We ran r²SCAN+rVV10 on a bilayer of H-WSTe (S-W-Te from the bottom) on H-WSTe (Te-W-S from the bottom) in AbA BcB stacking (sites lettered from the bottom, anions in capitals) (remark: not checked against measurements) and found that its vertical distance between the nearest atomic planes of adjacent layers is 3.031 Å, its Δφ (electrostatic potential in vacuum, above minus below) is -76.9 mV, its interlayer shear mode frequency in the rigid-layer approximation is 14.9 cm^-1, its LB mode frequency (rigid-layer approximation) is 26.2 cm^-1, its energy difference between the two topmost valence bands at K is 78 meV and its mean on-site electrostatic potential of the top layer with respect to that of the bottom layer is -76.5 mV. When monolayer PtSSe on monolayer GaS, S-Pt-Se from the bottom, in AbbA BaC stacking (sites lettered from the bottom, anions in capitals, strained to a common lattice) is calculated with DFT (LDA) (remark: not checked against measurements), the vertical distance between the nearest atomic planes of adjacent layers is 2.933 Å, the Δφ (electrostatic potential in vacuum, above minus below) is 544.4 mV, the interlayer shear mode frequency in the rigid-layer approximation is 15.4 cm^-1 and the LB mode frequency (rigid-layer approximation) is 30.8 cm^-1. When the In2S3/In2S3 bilayer with α-In2Se3-type layers, octahedral sides outward and stacking sequence AcBbA BcCaB (at +2% biaxial strain, sites lettered from the bottom, anions in capitals) is calculated with optB86b-vdW (remark: not checked against measurements; a layer's own planes slip at some shifts, so it may keep its form only by symmetry), the vertical distance between the nearest atomic planes of adjacent layers is 2.914 Å, the Δφ (electrostatic potential in vacuum, above minus below) is 28.7 mV, the interlayer shear mode frequency in the rigid-layer approximation is 15.9 cm^-1, the LB mode frequency (rigid-layer approximation) is 25.9 cm^-1 and the mean on-site electrostatic potential of the top layer with respect to that of the bottom layer is 28.4 mV. When the CdCl2 (top)/GaSe (bottom) bilayer with antiparallel orientation and AbbA BaC stacking (sites lettered from the bottom, anions in capitals, strained to a common lattice) is calculated with optB86b-vdW (remark: not checked against measurements; sensitive to the choice of valence shells), the vertical distance between the nearest atomic planes of adjacent layers is 3.135 Å.